Simulation summary

r²SCAN predicts that a neutral V$_{\mathrm{Si}}$ center in GeSi$_{2}$O$_{6}$ [C2] (36 atoms per supercell, pure elements as reference) (remark: doubtful: it includes the strain energy of another functional's geometry) has a defect formation enthalpy ΔH$_{f}$ of 16.51 eV.

LDA predicts that a Pd$_{\mathrm{Ag}}$ center (6-fold site) in Sr$_{2}$Ag$_{5}$Zn$_{5}$ [P6mm] (6.67% Pd substitution) (remark: doubtful) has a density of states within about 0.4 eV of the Fermi energy of 0.418 states/eV per atom.

GGA-PBEsol gives alpha-cristobalite SiO2 [P41212] a m$_{h}$* (harmonic average over directions) of 1.773 m₀.

PBE+D3(BJ) predicts that a (11-20) slab of ordered Hg$_{0.5}$Mg$_{0.5}$Se$_{0.5}$Te$_{0.5}$ [R3m] (slab thickness = 6.7 Å) has an IP of 5.23 eV.